Simulation summary

Compound & Space group & Case & Method & Theoretical energy band gap [eV] \\
\hline
Al2PAs & R3m & (11-20) surface, 9.9 Å film & HSEsol & 1.51 \\